DFT results

crystal & case & theory & remark & quadrupole coupling C_Q of ¹⁷O [MHz] \\
\hline
amorphous InGaZnO4 & O atom (bonded to 3 Ga; 3.84 Å from the defect) at an O vacancy holding one H (charge +1; as H on metal; the missing O was bonded to 2 Ga and 1 Zn; nearest metals Ga at 1.8 Å, Zn at 2.0 Å, Ga at 2.8 Å, Zn at 3.2 Å and In at 3.3 Å) & LAK on r2SCAN geometries & such values missed their lab check; a learned potential made the glass & 5.50 \\